Computed values

Within r²SCAN, a substitutional fluorine impurity (F_O) in low-density (5.24 g cm⁻³) amorphous InGaZnO4 (charge -1, as a fluoride ion, with two electrons trapped near it, with F bonded to Ga at 1.86 Å, Zn at 2.37 Å) (remark: a learned potential made the glass; the ion has left its site, so it's more like an interstitial near a neutral vacancy) is found to have a highest harmonic wavenumber of the defect's atoms, with the host held of 459 cm-1 and a Bader charge of that F of -0.80 e. Within ωB97M-V//r2SCAN+rVV10 with a CCSD(T) cluster correction, the etch step (*O)3Si(OH) + HCl(g) → (*O)2SiCl(OH) + *OH (HCl breaking the Si-O back bond) on amorphous SiO2 surface bearing 4.1 OH per square nanometre (at a site where one Si atom starts bonded to O at 1.60, O at 1.63, O at 1.64, O at 1.64 Å, 1.45 nm² cell) (remark: r2SCAN+rVV10 missed its lab check on barriers; one patch of a glass that a learned potential made; one site of one small amorphous model; the surface is metastable, as it has a lower form) is found to have an activation barrier (from the adsorbed state) of 1.56 eV, a transition-state energy (relative to the separated reactants) of 1.23 eV and a reverse barrier of 1.67 eV.